HSE06 run on hexagonal KInO₂ (space group P6₃/mmc) finished: volume = 14.5 A^3/atom
HSE06+D3(BJ) run on Sn2O3 (space group C2/m), -1% biaxial strain in the (001) plane finished: volume = 14.9 A^3/atom
r²SCAN run on hexagonal Mn₂Ge (space group P6₃/mmc), biaxially strained by +0.5% in the (0001) plane finished: volume = 13.9 A^3/atom
r²SCAN run on SrGaB2S2O4 (space group P-1) finished: volume = 13.8 A^3/atom
N12 run on HfNi2Si2 (space group I4/mmm) finished: volume = 13.2 A^3/atom
HSEsol run on tetragonal CaMgRh₂N₂ (space group P4/mmm) finished: volume = 14.1 A^3/atom
HSE06 run on tetragonal NbRhPtCu (space group I4̄m2) finished: volume = 14.4 A^3/atom
GAM run on hexagonal Mg₃Y₃IrSi₂ (space group P6̄2m) finished: volume = 20.7 A^3/atom